Computed values

r²SCAN+rVV10 gives (3-aminopropyl)triethoxysilane adsorbed on bare Mo(110) (coverage 0.65 per nm², intact) a shortest N_ads–Mo_surf bond distance of 2.30 Å, a shortest O_ads–Mo_surf bond distance of 2.24 Å, a shortest H_ads–Mo_surf bond distance of 2.10 Å, a largest change in C-O bond length on adsorption of 0.044 Å, a largest change in Si-O bond length on adsorption of 0.041 Å and a largest change in C-H bond length on adsorption of 0.033 Å.
hybrid DFT (HSE06) predicts that Pt migration by the interstitial mechanism in bixbyite In2O3 (Ia-3) (path: the lowest for long-range travel, charge +2) (remark: depends on the cell's size; not checked against measurements) has a ΔP_min, lowest principal value of the transition-state elastic dipole tensor less the orientational average of the ground-state one (P > 0 for expansion) of -0.5 eV, a middle eigenvalue of ΔP = P_saddle − ⟨P_ground state⟩, with ⟨ ⟩ the average over orientations (positive for lattice expansion) of 12.2 eV and a largest eigenvalue of ΔPij = Pij(saddle) − ⟨Pij(ground state)⟩ averaged over orientations (positive for lattice expansion) of 15.4 eV.
rev-vdW-DF2 predicts that the reaction Al(EtCp)Cl2* → AlCl2* + (EtCp)* on Al/Co-terminated CoAl(110) (remark: this method puts whole depositions too far uphill) has a ΔE_rxn (species adsorbed separately) of 0.31 eV.
DFT (r2SCAN) gives slip by 1/2[1-10] on (111) in ZnTe (F-43m) (in the shuffle set, under 2% tensile biaxial strain in the plane) a slip vector magnitude of 4.410 Å.
transition-state theory on r²SCAN+rVV10 predicts that a single Ir adatom on two layers of pseudomorphic Pt on Ir(111) (remark: not checked against measurements; functionals disagree on its spin; the added element's arrangement is assumed) has a per-path rate constant for hopping in the lowest-barrier direction at 25 °C of 1.1e+09 s⁻¹, a per-path rate constant for hopping in the lowest-barrier direction at 100 °C of 4.6e+09 s⁻¹, a per-path rate constant for hopping in the lowest-barrier direction at 250 °C of 2.4e+10 s⁻¹ and a per-path rate constant for hopping in the lowest-barrier direction at 400 °C of 5.9e+10 s⁻¹.
hybrid DFT (HSE06) predicts that the V_O defect in ferroelectric orthorhombic hafnium dioxide (most stable geometry for each charge state) (remark: the supercell may bias an open shell's anisotropy; not checked against measurements) has a strain derivative of the defect formation energy, dE_f/dε, for biaxial tension in the (001) plane, q = +1, EF at the VBM of 39 meV/% and a ∂E_form/∂ε for [100] uniaxial loading with free lateral relaxation, tensile strain positive, charge +1, Fermi energy at the VBM of -2 meV/%.
PBEsol on r²SCAN geometries gives slip along [100] on the (010) plane of tetragonal moly disilicide (MoSi2) (I4/mmm) (interplanar spacing 1.60 Å at the slip plane) (remark: not checked against measurements) an unstable stacking energy, atoms relaxed laterally as well as along the fault normal of 2350 mJ/m².
LAK predicts that LiPt7 (Fm-3m) (r2SCAN structure) has a ⟨vF⟩ of 5.40 ×10⁵ m/s.
DFT (r2SCAN) predicts that an In atom (bonded to 6 O; 2.42 Å from the defect) at interstitial H (charge +1; as a hydroxyl; nearest metals Zn at 2.4 Å, In at 2.4 Å, Zn at 2.5 Å, Zn at 2.7 Å and Zn at 2.7 Å) in amorphous indium gallium zinc oxide with an atomic ratio of In:Ga:Zn = 1:3:2 (remark: such values missed their lab check, which had only other elements; a learned potential made the glass) has a nuclear quadrupole interaction constant C_Q(¹¹⁵In) of 267 MHz and an EFG tensor asymmetry of 0.84.
ωB97M-V//ωB97X-D3(BJ) predicts that gaseous GeMe3(O2CH) (name: (formato)trimethylgermane) (remark: not checked against measurements; the ion is at best metastable) has an AEA (anion consists of loosely bound fragments) of -0.60 eV and a vertical detachment energy (VDE) of the anion as a loosely bound fragment complex of 3.07 eV.
HSE06 on r²SCAN geometries predicts that Ge (Fd-3m) with Bi on 1.85% of the Ge sites (8.1×10²⁰ cm⁻³) (periodic array of neutral dopants, at the undoped r2SCAN lattice, no spin-orbit coupling, conduction band edge taken at L) (remark: not checked against measurements) has a VBM shift upon doping, with host-core alignment of -0.042 eV, a spectral weight retained by the valence band edge of 99 %, a Bi character of the VBM of 3.1 %, a ΔEC on doping (host-core aligned) of -0.114 eV, an unfolded spectral weight of the conduction band minimum of 96 % and a Bi share of the CB edge of 3.9 %.
r²SCAN with HSE06 band edges predicts that the O_i defect in tetragonal ordered Ge0.25Si0.75 (P-4m2) (atomically ordered alloy, each species in equilibrium with its pure elemental phase) (remark: a lower state may be missing; not checked against measurements) has a formation energy with the Fermi level at midgap of -2.83 eV and a most stable charge state with the Fermi level at midgap of 0.00 e.